Computed values

Within r2SCAN, an O atom (bonded to 2 In and 1 Zn; 3.29 Å from the defect) at an O vacancy holding two H (charge 0; as two H on metals; the missing O was bonded to 2 In, 1 Ga and 1 Zn; nearest metals Zn at 2.0 Å, Ga at 2.4 Å, In at 2.5 Å, In at 2.5 Å and Ga at 3.3 Å) in low-density non-crystalline InGaZnO4 (mass density 4.75 g/cm³) (remark: such values missed their lab check; a learned potential made the glass) is found to have a quadrupole coupling C_Q of ¹⁷O of 4.99 MHz and a field-gradient asymmetry η of 0.34.